crystal	symmetry	case	theory	remark	result
AgZnSO4F	C2/c	using the NaZnSO4F cell parameters	GW (G0W0 from r²SCAN)	-	calculated band gap 5.59 eV
HfTaPt4	Cmmm	-	HSE06	doubtful: the cell and its end members may not have kept one structure	energy of mixing from HfPt2 and TaPt2 in the I4/mmm structure -18.43 meV/atom
Ba3SrCu2O4Se2	I4mm	-	HSE06	-	density of states within about 0.4 eV of the Fermi level 0.238 states/eV per atom; energy of mixing from Ba2CuO2Se and Sr2CuO2Se in the P4/mmm structure 5.009 meV/atom
YRhAuIn	Pmmm	-	MACE-MPA-0 (machine-learned potential)	doubtful: it relaxed to a cell whose proportions differ from the given one's by over 8%	energy of formation -0.60 eV/atom